First-principles data

We ran DFT-r2SCAN on Sc substituting for Y in Mg3Y3CuZnAl (space group P-6) (1 in 9) and found that its DOS near E_F (about ±0.4 eV) is 0.679 states/eV per atom.

We ran PET-OMat-S (machine-learned potential) on S substituting for Te (site 2 of 4) in WMo2Se2Te4 (space group P3m1) (1 in 28) (remark: doubtful: it includes the strain energy of another functional's geometry) and found that its ΔE_sub is -0.97 eV.

When a neutral Pd-site vacancy (site 3 of 3) in As3GeLa2Pd4 (space group #115) (30-site supercell, all Δμ = 0 relative to the elemental phases) is calculated with N12 (remark: doubtful: it includes the strain energy of another functional's geometry), the energy of formation is 1.72 eV.

We ran DFT (LDA) on ordered GaP0.2Sb0.8 (space group #44) (remark: doubtful: it includes the strain energy of another functional's geometry) and found that its heat of formation is -0.16 eV/atom.

We ran DFT-r2SCAN on the (100) surface of NaLaTiO4 (space group P4/nmm) (9.4 Å film) and found that its valence band maximum below the vacuum level is 4.96 eV.

When the (10-10) surface of La2Pd4InAl (space group P-3m1) (11.7 Å film) is calculated with DFT-PBEsol, the E_surf is 1.45 J/m^2.

We ran AM05 on MgLaRh4 (space group F-43m) and found that its DOS near E_F (about ±0.4 eV) is 1.017 states/eV per atom.

We ran DFT-HSE06 on the (111) surface of Y6Al2N (space group Fm-3m) (5.5 Å film) and found that its computed VBM–CBM gap is 0.00 eV.

When Sn substituting for As (site 2 of 3) in In6PAs5 (space group R3) (1 in 20) is calculated with MACE-MPA-0 (machine-learned potential), the ΔE_sub is 0.92 eV.

We ran optB88-vdW on a CoGe2Hf3(100) slab (space group #62) (film thickness 10.5 Å) and found that its work function Φ is 4.00 eV.

When Ga-site Hg in silver gallium telluride (space group #122) (1/8 substitution) is calculated with DFT-PBEsol, the ΔE_sub is 0.85 eV.

When CGe4 (space group #12) is calculated with DFT-HSE06, the computed VBM–CBM gap is 0.00 eV.

When Ge-site Ni in GaGeMn (space group #129) (1/8 substitution) is calculated with DFT-HSE06 (remark: doubtful: it includes the strain energy of another functional's geometry), the ΔE_sub is -0.39 eV.

We ran r²SCAN+SOC on a neutral native Rh interstitial in CoGa4LaRh2 (space group #166) (32-site supercell) and found that its DOS near E_F (about ±0.4 eV) is 0.485 states/eV per atom.

We ran PET-OMAD-S (machine-learned potential) on ordered Ta0.25Nb0.75P (space group #8) and found that its polycrystalline transverse sound velocity is 3.510 km s⁻¹ and its Debye temperature derived from elastic moduli is 471.6 K.

When Sb substituting for Pd (site 1 of 2) in Pd3NiSe4 (space group P42/m) (1 in 12) is calculated with SevenNet-0 (machine-learned potential), the ΔE_sub is 0.38 eV.